{"compound": "ZrRuAg2", "space_group": "P4/mmm", "method": "DFT (r2SCAN)", "out-of-plane (c-axis) ρλ product [10⁻¹⁶ Ω m²]": 36.41}
{"compound": "Hf₂N₂S", "space_group": "No. 164", "method": "DFT (r2SCAN)", "remark": "without LO-TO splitting", "highest Γ-point phonon frequency [cm-1]": 628}
{"compound": "BaSr2O3", "space_group": "Cmcm", "method": "DFT (r2SCAN)", "static ε_r": 16.7}
{"compound": "BiAuOSe", "space_group": "No. 67", "system": "on the lattice of YAuOSe", "method": "hybrid DFT (HSE06)", "computed electronic band gap [eV]": 0.27}